DFT results

According to r²SCAN+D3(BJ), Cd4HgO5 (C2/m) has an average volume per atom of 13 Å3/atom. At the DFT-r2SCAN level, In4AlAs4Sb (Cm, #8) shows an average volume per atom of 29 Å3/atom. At the DFT-PBEsol level, HfAuN (R-3m, #166) shows an average volume per atom of 16 Å3/atom. According to MACE-MPA-0 (machine-learned potential), Ga7Al3 (C2/m) (remark: doubtful: it relaxed to a cell whose proportions differ from the given one's by over 8%) has an average volume per atom of 18 Å3/atom. According to PET-OMat-S (machine-learned potential), IrRhNi2Al4 (P4/mmm, #123) has an average volume per atom of 13 Å3/atom. At the r²SCAN+SOC level, Ge7Sb (R3m) shows an average volume per atom of 21 Å3/atom. According to PET-OMat-S+D3(BJ) (machine-learned potential), Al5GaSe6 (Cm, #8) has an average volume per atom of 25 Å3/atom. At the DFT-PBEsol level, MgScAu2Si2 (P-6m2, #187) shows an average volume per atom of 17 Å3/atom. According to MS-B86bl, ordered Si0.5Ge0.25Sn0.25 (P2/m, #10) has an average volume per atom of 24 Å3/atom. According to DFT-r2SCAN, RbTl3Ta2S2Br10 (Pmm2) has an average volume per atom of 31 Å3/atom. At the MS-B86bl level, In3GaAs4 (Pm-3m) shows an average volume per atom of 22 Å3/atom. At the DFT-r2SCAN level, InGaAl4As6 (Cm, #8) shows an average volume per atom of 24 Å3/atom.